DFT results

[DFT (r2SCAN)] CuZnS2 (space group R3m): g(EF) = 0.46 per eV per atom
[DFT (r2SCAN)] Sc5ZrAl4 (space group P4/mmm): g(EF) = 0.60 per eV per atom
[DFT (r2SCAN)] La5Rh2Ag2 (space group Cmce): g(EF) = 1.05 per eV per atom
[r2SCAN+U] NiMnAsO6 (space group P-31c): g(EF) = 0.38 per eV per atom
[DFT (r2SCAN)] CrTi3S6 (space group P-31c): g(EF) = 0.42 per eV per atom
[DFT (r2SCAN)] Cr5Ir6Al (space group Immm): g(EF) = 0.70 per eV per atom
[DFT (r2SCAN)] ScTiCoIr (space group F-43m): g(EF) = 0.35 per eV per atom
[DFT (r2SCAN)] YPd2ZnGa2 (space group P-3m1): g(EF) = 0.39 per eV per atom
[DFT (r2SCAN)] ScZr2Fe4Ge4 (space group Immm): g(EF) = 0.49 per eV per atom
[r2SCAN+rVV10] TaPdTe5 (space group Cmcm): g(EF) = 0.24 per eV per atom
[DFT (r2SCAN)] Sc7Mg2Co2 (space group Imm2): g(EF) = 0.80 per eV per atom
[DFT (r2SCAN)] Al (space group I4/mmm): g(EF) = 0.40 per eV per atom
[DFT (r2SCAN)] CaPd7 (space group Fm-3m): g(EF) = 1.44 per eV per atom
[DFT (r2SCAN)] Y3Co4Al12 (space group P63/mmc): g(EF) = 0.28 per eV per atom
[DFT (r2SCAN)] V6WCr5 (space group Cmmm): g(EF) = 1.04 per eV per atom
[DFT (r2SCAN)] ordered Zr0.2Ti0.8Ir (space group P4/mmm): g(EF) = 0.72 per eV per atom
[DFT (r2SCAN)] CoPd2Te2 (space group Ibam): g(EF) = 0.39 per eV per atom
[DFT (r2SCAN)] Mg2Pt3Ga2 (space group R-3m): g(EF) = 0.20 per eV per atom
[DFT (r2SCAN)] BiRh2O5 (space group Pnma): g(EF) = 0.34 per eV per atom
[r2SCAN+rVV10] BaGeSb (space group P-6m2): g(EF) = 0.43 per eV per atom
[DFT (r2SCAN)] Mg5Ag2In2 (space group Cmce): g(EF) = 0.37 per eV per atom
[r2SCAN+rVV10] BaMgRuP (space group P4/nmm): g(EF) = 0.40 per eV per atom
[DFT (r2SCAN)] Zr3Co2Ge4 (space group C2/m): g(EF) = 0.26 per eV per atom
[DFT (r2SCAN)] Zr3FeGe2 (space group Pnma): g(EF) = 0.45 per eV per atom
[DFT (r2SCAN)] CaAuZn4 (space group Cmcm): g(EF) = 0.44 per eV per atom
[DFT (r2SCAN)] Ba2Sr3Zn2 (space group Cmmm): g(EF) = 1.03 per eV per atom
[DFT (r2SCAN)] Fr4Pa3Si4O17 (space group C2/m): g(EF) = 0.38 per eV per atom
[DFT (r2SCAN)] Sc3AuAl3Sn2 (space group P-62m): g(EF) = 0.67 per eV per atom
[DFT (r2SCAN)] ScCoCu (space group Imma): g(EF) = 0.48 per eV per atom
[DFT (r2SCAN)] Cu11As3 (space group Amm2): g(EF) = 0.19 per eV per atom
[DFT (r2SCAN)] VMo4Al (space group C2/m): g(EF) = 0.68 per eV per atom
[DFT (r2SCAN)] Co2RhPd (space group P4/mmm): g(EF) = 0.73 per eV per atom